## hexagonal La2O3 in P-3m1, Fe on La's site
DD-RSH-CAM results
minimum Fe–O interatomic distance in charge state -1: 1.97 Å
Fe dopant offset from the lattice site at q = -1: 0.41 Å
minimum Fe–O interatomic distance in charge state -2: 1.89 Å
Fe dopant offset from the lattice site at q = -2: 1.04 Å
minimum Fe–O interatomic distance in charge state -3: 1.89 Å
Fe dopant offset from the lattice site at q = -3: 0.93 Å

## silicon cluster SiH2(SiH3)-H: Si-H cleavage by aqueous OH⁻ with N(CH3)4⁺, associative route in 1 M pre-associated etchant with 3 extra explicit solvent waters
ωB97M-V/SMD//B3LYP-D4 results
remark: this method missed its lab check
ΔG‡ at 25 °C (maximum rise in G from the reactants or any prior minimum): 64.0 kJ/mol
log10 k (Eyring, per bond, k in s⁻¹, 25 °C, 1 M preassociated etchant): 1.6